DFT results

crystal  symmetry  case  theory  remark  highest phonon wavenumber at q = 0 (without LO–TO splitting) [cm-1]
AlNiFeTa  F-43m  on the lattice of TaFeIrAl  PET-OMat-S (machine-learned potential)  without LO-TO splitting  262
HfTiGe4  Amm2  -1.2% biaxial strain in the (001) plane  DFT-PBEsol  without LO-TO splitting  275
Hg3SSe2  C2/c  -  DFT-PBEsol  without LO-TO splitting  314
ZrSc2MgN4  I-42m  -  PBE0  without LO-TO splitting  709